DFT results

When Zn4OTe3 [No. 215] (+3% biaxial strain in the (001) plane, other dimensions held) is calculated with AM05, the density of states within about 0.2 eV of the Fermi level is 0.230 states/eV per atom, the energy relative to the unstrained cell is 14.98 meV/atom and the mean in-plane stress, positive in tension is 3.325 GPa.
We ran r²SCAN on Nb2In [No. 139] and found that its density of states within about 0.2 eV of the Fermi level is 0.730 states/eV per atom, its mean Fermi velocity is 3.765 10⁵ m/s, its Drude plasma energy (mean over directions) is 4.078 eV, its Drude plasma energy (in the basal plane) is 4.741 eV, its resistivity times mean free path, ρλ (mean over directions) is 13.04 10⁻¹⁶ Ω m² and its resistivity times mean free path, ρλ (in the basal plane) is 9.608 10⁻¹⁶ Ω m².
We ran HSE06 on BaMgAl [I4/mmm] and found that its density of states within about 0.2 eV of the Fermi level is 0.558 states/eV per atom, its shear modulus (Hill average) is 15.44 GPa, its Young's modulus (Hill average) is 38.45 GPa, its elastic constant C11 is 55.06 GPa, its elastic constant C12 is 11.65 GPa and its elastic constant C13 is 16.69 GPa.
When Y2Ni2Si [Immm] is calculated with HSE06, the density of states within about 0.2 eV of the Fermi level is 0.484 states/eV per atom.
When TiNbWN3 [No. 174] is calculated with r²SCAN+SOC, the density of states within about 0.2 eV of the Fermi level is 0.056 states/eV per atom.
When Ge9C [No. 160] (+0.8% uniaxial strain along [0001]) is calculated with LDA, the density of states within about 0.2 eV of the Fermi level is 0.076 states/eV per atom.
We ran HSE06 on PdPtSi2 [No. 31] and found that its density of states within about 0.2 eV of the Fermi level is 0.185 states/eV per atom.
When Sc2MoAl2Ga [C2/m] (+3.6% shear strain between [010] and [100]) is calculated with HSE06, the density of states within about 0.2 eV of the Fermi level is 0.519 states/eV per atom, the energy relative to the unstrained cell is 6.346 meV/atom and the shear stress is 3.181 GPa.
When ordered CdSe0.6Te0.4 [No. 71] is calculated with GGA-PBEsol, the density of states within about 0.2 eV of the Fermi level is 0.268 states/eV per atom.
We ran HSE06 on NbCoGa2 [P4/mmm] and found that its density of states within about 0.2 eV of the Fermi level is 0.304 states/eV per atom, its spin polarisation near the Fermi level is -35.29 %, its shear modulus (Hill average) is 81.17 GPa, its Young's modulus (Hill average) is 206.3 GPa, its elastic constant C11 is 258.5 GPa and its elastic constant C12 is 82.04 GPa.
When TiIrAl3 [No. 156] is calculated with optB86b-vdW, the density of states within about 0.2 eV of the Fermi level is 0.588 states/eV per atom.
When Ba2Li3Al [No. 8] (on the lattice of Ba2Zn3Al) is calculated with HSE06 (remark: doubtful: the average over energy may be far from the value at the Fermi level itself, and can even change the other way), the density of states within about 0.2 eV of the Fermi level is 0.414 states/eV per atom.